Computed values

CoCu2Al2 (110) (space group I4mm, #107) (8.4 Å thick film) was studied in HSE, where its magnetic moment equals 0.32 μ_B/atom.

MnAgAl2 (110) (space group P4/mmm, #123) (9.8 Å thick film) was studied in WC, where its magnetic moment equals 0.66 μ_B/atom.

Li2EuGeS4 (100) (space group I-42m, #121) (16.2 Å thick film) was studied in GGA-PBEsol, where its magnetic moment equals 0.87 μ_B/atom.

Within r²SCAN, BiMnSe3 (010) (space group P21/m, #11) (12.7 Å thick film) is found to have a magnetic moment of 0.68 μ_B/atom.

Within GGA-PBEsol, Pt3Ni5 (11-20) (space group R3m, #160) (4.0 Å thick film) is found to have a magnetic moment of 0.67 μ_B/atom.

Within HSE, a slab model of the (10-11) surface of Co2PtNi2 (ca. 9 Å thick, in the ordered crystal's own setting, outermost Co sites occupied by Fe) is found to have a magnetic moment of 1.33 μ_B/atom.

Within r²SCAN, Co2Pt2Ni5 (space group C2/m, #12) is found to have a magnetic moment of 0.94 μ_B/atom.

Within BLYP, LaFeIrSi2 (100) (space group I-4m2, #119) (12.2 Å thick film) (remark: doubtful) is found to have a magnetic moment of 0.17 μ_B/atom.

Ni4Cu (space group I4/mmm, #139) was studied in LDA, where its magnetic moment equals 0.42 μ_B/atom.

RhCo3Ag2 (space group P1, #1) was studied in GGA-PBEsol, where its magnetic moment equals 0.96 μ_B/atom.

Within HSEsol, a two-dimensional structure of GdSI (space group Pmmn, #59) (thickness of 2 layers) is found to have a magnetic moment of 2.33 μ_B/atom.

Mn2FeAl3 (space group P4/mmm, #123) was studied in GGA-PBEsol, where its magnetic moment equals 0.69 μ_B/atom.

Co2Pt2Ni3 (100) (space group C2/m, #12) (12.0 Å thick film) was studied in HSE (remark: doubtful: the cells may be in different spin or electronic states, so their differences needn't come from the stated change), where its magnetic moment equals 1.12 μ_B/atom.

Within PBEsol+SOC, CoAs2O6 (space group P-31m, #162) (remark: not the ground state) is found to have a magnetic moment of 0.33 μ_B/atom.

Within r²SCAN, La2CrNiO6 (space group R-3) is found to have a magnetic moment of 0.40 μ_B/atom.

Within HSE, a sheet of Cr2PdTe6 (space group P-31m) (1 layer) is found to have a magnetic moment of 0.60 μ_B/atom.